Simulation summary

PBE+D3(BJ) predicts that an As_C center in 3C-carborundum (1 in 27) (remark: doubtful: it includes the strain energy of another functional's geometry) has a substitution energy of 3.68 eV.